Computed values

With PBEsol, we obtain for the band of the rock of CH3 bonded to Si (the 3rd highest in wavenumber of 3 such; one mode per cell) at the reacting site after the step SiMe3* → SiMe2* + Me* (earlier: SiMe3(NMe2) dissociates at its bond to NMe2) on clean (111) surface of iridium (slab model with a cell area of 1.0 nm²) (remark: not checked against measurements; the product may have lower forms) an infrared intensity (per cell, field normal to the surface) of 0.1 km/mol.